Simulation summary

| Formula | Space group | Method | Remark | Highest-frequency Γ mode without LO–TO splitting [cm^-1] |
|---|---|---|---|---|
| PbZnSe2 | Pmmn | rev-vdW-DF2 | without LO-TO splitting | 221 |
| Pb<sub>2</sub>ZrTiO<sub>6</sub> (PZT 50/50) | P4/mmm, #123 | DFT (PBEsol) | without LO-TO splitting | 741 |
| Pb2 Te3 | P1, #1 | SevenNet-l3i5 (machine-learned potential) | without LO-TO splitting | 153 |
| Cd1 F3 Na1 | Pm-3m, #221 | PBEsol+D3(BJ) | without LO-TO splitting | 476 |
| Co1 Ni2 Si3 Ta3 | P3m1, #156 | SevenNet-0 (machine-learned potential) | without LO-TO splitting | 338 |
| B2 Co1 Ni1 | Amm2, #38 | PET-OMat-S (machine-learned potential) | without LO-TO splitting | 724 |
| Hf3 Ni1 | I4/mmm, #139 | PET-OMat-S (machine-learned potential) | without LO-TO splitting | 166 |
| Ir3 Ru3 Ti2 | P-3m1, #164 | MACE-MPA-0 (machine-learned potential) | without LO-TO splitting | 214 |
| K4Sn4As2BiSb | I4mm | PET-MAD-S 1.6 (machine-learned potential) | without LO-TO splitting | 152 |
| I6 Pb1 Pd1 | R-3m, #166 | DFT-LDA | without LO-TO splitting | 191 |
| Co1 Fe2 Ni4 Pd1 | P4/mmm, #123 | DFT (PBEsol) | without LO-TO splitting | 273 |
| Ba1 O7 Ti2 Zr1 | C2, #5 | rigid-ion Morse (force field) | without LO-TO splitting | 883 |
| Ni1 Pb3 Sr1 | I4mm, #107 | PET-OMat-S (machine-learned potential) | without LO-TO splitting | 174 |
| Cd3 Hg1 S1 Se3 | P3m1, #156 | DFT (PBEsol) | without LO-TO splitting | 267 |
| Au1 Hf5 Pt4 | P4/mmm, #123 | PET-OMat-S (machine-learned potential) | without LO-TO splitting | 146 |
| Li2 Mg1 S6 Y3 | C2/m, #12 | PET-OMat-S (machine-learned potential) | without LO-TO splitting | 293 |